DFT results

[RPBE] gallium impurity diffusion along the Σ7 [-111](321) STGB of FCC aluminum (remark: the same calculation in r2SCAN missed its lab check): relative energy of substitutional Ga, referenced to the most stable Ga state there = 0.00 eV, excess energy of the Ga_Al–V_Al defect complex over the most favorable Ga state there = 0.31 eV, ΔE_int for Ga (interstitial or interstitialcy, relative to the most stable Ga state there) = 0.27 eV
[HSE06] wurtzite AlN (space group P63mc), C on N's site, in its lowest form at each charge (remark: not checked against measurements): charge-state +1 relaxation volume, Fermi level pinned to the valence band edge = 4.7 Å3, relaxation volume for q = +1, EF at the CBM = 11.7 Å3, slope of defect formation energy vs. (001) biaxial tensile strain, charge state +1, Fermi level at VBM = -30 meV/%, dE_f/dε for uniaxial stress ∥ [100] (ε > 0 in tension, q = +1, EF = E_VBM, min. over orientations) = -32 meV/%, max. dE_f/dε over orientations (uniaxial stress ∥ [100], tensile ε > 0, q = +1, EF = E_VBM) = 31 meV/%
[scalar-relativistic r²SCAN] an isolated pair of neutral Cr and Sb atoms, lowest electronic state found, spin-unrestricted (remark: spin-contaminated, so the true ground state's may differ): net number of unpaired electrons at 0.3 Å = 1, net number of unpaired electrons at 1 Å = 1, net number of unpaired electrons at 1.1 Å = 1, net number of unpaired electrons at 1.6 Å = 3, net number of unpaired electrons at 1.8 Å = 3, net number of unpaired electrons at 2 Å = 3
[r²SCAN+rVV10//rev-vdW-DF2] the reaction Ti(CH3C(CH2)CH3)Br3* → TiBr3* + CH3C(CH2)CH3* on Al-terminated γ-TiAl(110) (remark: this method puts whole depositions too far uphill; the energy of spin polarization is rev-vdW-DF2's; the slab's lower magnetic state isn't used): energy of reaction with all species adsorbed separately = -0.08 eV
[ωB97X-D3(BJ)] gaseous Pt(CO)2(PF3), name: dicarbonyl(trifluorophosphine)platinum: vibrational zero-point energy = 0.710 eV
[PBE0-D3(BJ)//ωB97X-D3(BJ)] gas-phase reaction CoCp(CO) + Si(OH)(OSiH3)3 → CoH(OSi(OSiH3)3)Cp(CO), second reactant: a molecular model of a lone silanol; surface modeled: silica (remark: not checked against measurements): ΔHr(T = 298 K) = 22.0 kJ/mol
[ωB97M-V//ωB97X-D3(BJ)] gaseous CCl3O, name: trichloromethoxy radical: O(2p) character of the attached electron's orbital at the anion's equilibrium geometry = 53 %, Cl(3p) character of the attached electron's orbital at the anion's equilibrium geometry = 46 %, RMS radius of the excess-electron orbital in the relaxed anion = 1.8 Å
[RPBE//PBE0-D3(BJ)] gas-phase reaction Ru(dmpd)2 → Ru(CH3C(CH2)CHC(CH2)CH2) + Hdmpd, Hdmpd: 2,4-dimethyl-1,3-pentadiene, dmpd: 2,4-dimethylpentadienyl (remark: the same calculation in ωB97M-V missed its lab check on main-group barriers; the saddle lies below the separated products): single-step activation enthalpy at 298 K = 236.8 kJ/mol